Within r2SCAN, Be2Zn2STe3 [Pmm2] is found to have an orientationally averaged effective hole mass (harmonic average) of 0.318 m_0.
A neutral Fe vacancy (V_Fe) in MoFeRhNi [I-4m2, no. 119] (36-atom simulation cell, with respect to the elemental phases) was studied in r2SCAN, where its E_f equals 1.63 eV.
Within PBEsol, W substituting for V in a sheet of PdV2Te6 (1 in 6) (remark: doubtful: the result may have an error that comes from the set-up or the analysis) is found to have a doped-site bond distance d_avg, averaged over the 6 nearest neighbours of 2.735 Å.
Ca4Bi2AsPO12 [Cm, no. 8] was studied in r2SCAN, where its calculated band-gap energy equals 3.87 eV.
Within SevenNet-l3i5 (machine-learned potential), ordered ZnSe0.4Te0.6 [Imm2, no. 44] is found to have a bulk modulus B0 of 49 GPa.
A vanadium atom occupying a W lattice site in TaW2Mo5 [I4/mmm, no. 139] (1 out of 8) was studied in HSE06, where its electronic DOS in a window of about ±0.4 eV centered on the Fermi energy equals 0.380 states/eV per atom.
TiIrO4 [Pmn21] was studied in MACE-MPA-0 (machine-learned potential), where its formation enthalpy equals -2.01 eV/atom.
Co5PtAl8 [P2/m, no. 10] was studied in PET-OMat-S (machine-learned potential), where its Debye temperature ΘD from the average sound velocity equals 506.5 K.
Within PBEsol, the (11-20) surface of SrPdP [P-6m2, no. 187] (8.2-Å-thick slab) is found to have an electronic DOS in a window of about ±0.2 eV centered on the Fermi energy of 0.701 states/eV per atom.
Within r²SCAN-L, the neutral Hf self-interstitial (Hf_i) in Y2HfPt3Si4 [P-4m2, no. 115] (periodic cell with 30 atoms) is found to have an electronic DOS in a window of about ±0.4 eV centered on the Fermi energy of 0.433 states/eV per atom.
Within HSE06, RuB (ruthenium monoboride) [I41md, no. 109] is found to have a calculated band-gap energy of 0.00 eV.
Within PET-OMAD-S (machine-learned potential), a neutral Ba-on-Ca antisite in Ba2SrCa [P4mm] (32-atom cell, from the pure elements) is found to have an E_f of -0.03 eV.
A neutral Cu vacancy (V_Cu) (site 3 of 3) in NiCu3 [C2/m, no. 12] (periodic cell with 32 atoms) was studied in BLYP, where its electronic DOS in a window of about ±0.4 eV centered on the Fermi energy equals 0.514 states/eV per atom.
A neutral Pt vacancy (V_Pt) (next to 2 Al, 2 Mo, 2 Nb and 6 Pt) in NbMo2Pt4Al4 [Cm, no. 8] (periodic cell with 33 atoms) was studied in r2SCAN (remark: doubtful: the average over energy may be far from the value at the Fermi level itself, and can even change the other way), where its electronic DOS in a window of about ±0.4 eV centered on the Fermi energy equals 0.600 states/eV per atom.
Neutral As on the Ga site (As_Ga) (next to 4 As) in Ga5NAs4 [Imm2, no. 44] (30-atom simulation cell, with respect to the elemental phases) was studied in PBEsol, where its E_f equals 1.90 eV.
Within PET-OMat-S (machine-learned potential), LaCe2In2 [Imm2, no. 44] is found to have a V/N of 30.4 Å³/atom.
Within mBJ, BiSbOS2 [Cmc21] is found to have an orientationally averaged effective hole mass (harmonic average) of 0.606 m_0 and a median optical transition energy E_med of 4.453 eV.
A neutral Au vacancy (V_Au) (site 5 of 5) in MgAu14Al [P4/mmm, no. 123] (32-atom simulation cell, with respect to the elemental phases) was studied in MACE-MPA-0 (machine-learned potential), where its E_f equals 0.45 eV.
ordered Mg0.5Cd0.5O [Pmmn, no. 59] was studied in PBEsol, where its V/N equals 11.2 Å³/atom.
Within r2SCAN, the (1 0 1) surface of Cr2CoB2 [P4/mbm, no. 127] (7.8-Å-thick slab) is found to have an electron work function of 4.11 eV.
The (1 1 0) surface of Heusler NbNi2Sn (10.8-Å-thick slab) was studied in LDA (remark: doubtful: it includes the strain energy of another functional's geometry), where its E_surf equals 1.68 J m-2.
Within PBEsol+DMFT, a (110) thin film of Ti2WRh (thickness ≈ 9 Å, Hf substituted for the outermost Ti) is found to have a long-time d-shell moment in the paramagnet (maximum over sites) of 0.074 Bohr magnetons, a maximum instantaneous local moment of a d shell of 1.569 Bohr magnetons and a quasiparticle mass renormalisation of 1.038.
The (0 0 1) surface of InP (indium monophosphide) [P42/mnm, no. 136] (6.2-Å-thick slab) was studied in vdW-DF3-opt2, where its ionization energy equals 5.25 eV. Experiment gives InP (phase not stated) an ionisation energy of 5.69 eV (photothreshold).
Within MACE-MPA-0 (machine-learned potential), RbKNaSb [P-3m1, no. 164] is found to have a V/N of 40.5 Å³/atom.